Calculated properties

With HSE06+BSE, we obtain for ScO₂ (scandium dioxide) [C2/m, no. 12] (under biaxial strain of +1.2% in the (001) plane) an E_B of the lowest-lying direct exciton of 0.800 eV, an energy of the first bright exciton of 4.587 eV and a n at 589 nm including e–h interaction of 2.208.
Calculations on As₇In₈Sb [R3, no. 146] (+3% strain applied along the [112̄0] axis) with MS-B86bl yield a calculated bandgap of 0.00 eV.
Calculations on Fe₇Pb [I4/mmm, no. 139] with PET-OMat-S (machine-learned potential) yield an elastic stiffness coefficient c44 of 86.84 GPa, a Poisson's ratio (Hill) of 0.303, a longitudinal wave speed c_L in a polycrystal of 4.506 km s⁻¹, a transverse wave speed c_T in a polycrystalline solid of 2.396 km s⁻¹ and a Debye temperature from elastic constants of 338.4 K.
With TASK, we obtain for GdNiO₂ [P4/mmm, no. 123] (under an applied pressure of 8 GPa) a DOS within ~0.2 eV of E_F of 0.138 states/eV per atom, a spin polarisation in the vicinity of the Fermi level of 34.41 % and a maximum spin magnetic moment on a single atom of 6.760 Bohr magnetons.
Calculations on CoCuNiZr [Pmmm, no. 47] with PBEsol yield a bulk modulus K of 183 GPa.
Calculations on MnPt6Zn [P4/mmm] with LDA+SOC yield a net spin moment of 0.47 μ_B/atom.
Calculations on RhPbS [P21/c] with r2SCAN yield a V/N of 20.0 Å3/atom.
Calculations on Br₂IPbTl [Cmc2₁, no. 36] (at the lattice parameters of CsPbIBr₂) with r2SCAN (remark: doubtful) yield an electron effective mass m* of 0.48 m_0.
With GFN1-xTB (tight binding), we obtain for Mo₁₅Se₁₉Sn₂ [R3̄c, no. 167] (under biaxial strain of -2% in the (0001) plane) a V/N of 22.0 Å3/atom.
With HSE06, we obtain for BaC₄Co₄Sr [I422, no. 97] a V/N of 16.6 Å3/atom.
With PBEsol, we obtain for AuF₅Mg [P1̄, no. 2] a ΔH_f of -2.10 eV/atom.
Calculations on Cl₆NiTi [P3̄1m, no. 162] with PBE0 yield a net spin moment of 0.25 μ_B/atom.